Computed values

## third transition state in the aqueous cleavage of the Ge-O bond of Ge(OH)2F-OSiH3 (a cluster model of SiGe's oxide) by water, 3 further explicit waters, in pure water, associative path; at this point: H transfer
ωB97M-V/SMD//B3LYP-D4 results
Ge(central)–O(leaving) Wiberg index: 0.45
charge of the central Ge in Knizia's intrinsic atomic orbital scheme: 1.77 e
IAO atomic charge on the departing O atom: -0.89 e

## gas-phase dissociative ionization e⁻ + SnMe2 → SnMe⁺ + CH3 + 2 e⁻
B2GP-PLYP-D3(BJ)//ωB97X-D3(BJ) results
remark: not checked against measurements
reaction threshold energy from thermochemistry at 0 K: 9.04 eV